Simulation summary

In₂TeSe₂ (R3m, No. 160) / r2SCAN+rVV10 / density: 5.87 g/cm³ / energy relative to competing phases: 47 meV/atom / E_coh: 3.18 eV per atom
La3AlO (Pm-3m) / r2SCAN+rVV10 / magnetization M: 0.00 μB/atom
LiCoO₂ (P3̄m1, No. 164) / r2SCAN+U, of the electrons alone, at long wavelengths / birefringence: 0.507 / real part of the refractive index: 2.300
ordered K₁.₅Na₀.₅AuAs (P2₁/m, No. 11) / r2SCAN+rVV10 / static dielectric constant ε0: 13.2